IrNiSi (F$\bar{4}$3m, No. 216), pair: Ir Ni by PET-OMATPES, in a cluster expansion on structures that the potential relaxed and DFT didn't -> order–disorder transition temperature from an MLIP-based cluster expansion 1290 K, temperature of complete disorder from a cluster expansion fitted to a machine-learned potential 1410 K, antisite concentration at 1000 K from a cluster expansion fitted to a machine-learned potential 3.8 %, cluster-expansion ordering energy based on a machine-learned interatomic potential 55 meV per atom
HfZrN2 (P4/mmm) by r2SCAN -> volumetric mass density 10.46 g/cm3, energy relative to competing phases 64 meV per atom, E$_{coh}$ 7.31 eV atom⁻¹, electronic density of states at the Fermi level N(E$_F$) 0.31 per eV per atom